DFT results

According to HSE06 on r2SCAN geometries, an O atom (bonded to 3 In and 1 Ga; to 2 In, 1 Ga and 1 Zn without the defect; 2.74 Å from the defect) at interstitial H (charge -1; as a hydroxyl; nearest metals Zn at 2.6 Å, In at 2.6 Å, Ga at 2.6 Å, Zn at 2.6 Å and Ga at 2.7 Å) in amorphous In-Ga-Zn oxide (In:Ga:Zn = 5:1:3) (remark: such values missed their lab check; a learned potential made the glass; it may ionize in a larger cell; metals trap two of the electrons, and in HSE06 such forms are almost never as stable as charge +1; includes a lasting rearrangement of the glass) has a ¹⁷O C_Q of 4.17 MHz.
According to rev-vdW-DF2, the reaction Ni(CH3C(O)CHC(CH2)O)(acac)* → Ni(acac)* + CH3C(O)CHC(CH2)O* on Al-terminated Ni2Al3(10-11) (acac: acetylacetonate) (remark: this method puts whole depositions too far uphill) has an energy change of the surface reaction, each species adsorbed on its own of -2.04 eV.
At the r2SCAN+rVV10 level, a C atom (in C4F6; bonded to F and 2 C; one of 2 alike) of reacted hexafluorobutadiene (rearranged) on clean anatase TiO2(101) surface (θ = 0.86 nm⁻²) (remark: other products may be lower) shows a C–F bond length of 1.32 Å, a shortest C–C bond of 1.34 Å, a length of the longest carbon–carbon bond of 1.49 Å and a Δz above the uppermost heavy atom of the adsorbate-free surface of 2.1 Å.
At the HSE06 + one-dimensional multiphonon theory level, the point defect Sn_Al in sapphire (Al2O3) (net magnetization 0 μB (q = +1), 1 μB (q = 0)) (remark: one charge is never the lowest (negative U); from an extrapolated curve; near or past the s-wave limit, so it only shows fast capture; such values missed their lab check badly, and real capture can be far faster) shows a σn(T = 300 K) for direct multiphonon capture of an electron at a defect of charge +1 of 1e-12 cm², a σn(T = 150 K) for direct multiphonon capture of an electron at a defect of charge +1 of 1.9e-12 cm², a σn(T = 450 K) for direct multiphonon capture of an electron at a defect of charge +1 of 7.1e-13 cm², an electron capture coefficient Cn at 300 K by direct multiphonon capture, initial charge state +1 of 1.9e-05 cm³/s and an activation energy of the electron capture cross-section near 300 K, charge state +1 of -0.02 eV.
At the PBEsol on r2SCAN geometries level, interstitial Rh (Rh_i) diffusion in TiB2 (P6/mmm) (remark: not checked against measurements; may not be converged with the cell's size) shows a transition-state solution energy of Rh, highest saddle, vs. elemental bulk Rh of 10.45 eV.
According to PBE0-D3(BJ)//ωB97X-D3(BJ), the gas-phase reaction MoO2(acac)2 + SiH3NHSiH3 → MoO(N(SiH3)2)(acac)2(OH) (second reactant: a molecular model of an imide bridge; surface modeled: silicon nitride; acac: acetylacetonate) (remark: not checked against measurements) has an enthalpy of reaction at 298 K of 27.6 kJ/mol.
According to RPBE//rev-vdW-DF2, CH3CH2C* → CH3CHC* + H* on Rh(100) has an Ea from the adsorbed reactant of 0.74 eV.
At the HSE06 level, Si_B-C_N in zinc-blende BN (lowest-energy configuration for each charge state) (remark: a charge isn't stable at this strain; not checked against measurements) shows a formation energy change ΔE_form at the VBM for defect charge +1 and a +1.5% hydrostatic change in cell volume of -311 meV, a change in defect formation energy at -2% biaxial strain in the (001) plane, most favorable orientation, charge state +1, Fermi level at the VBM of 706 meV, a change in defect formation energy at +2% biaxial strain in the (001) plane, most favorable orientation, charge state +1, Fermi level at the VBM of -519 meV, an E_form(ε = -1%) − E_form(ε = 0), uniaxial σ ∥ [110], q = +1, EF = EV, lowest-energy orientation of 179 meV and an E_form(ε = +1%) − E_form(ε = 0), uniaxial σ ∥ [110], q = +1, EF = EV, lowest-energy orientation of -140 meV.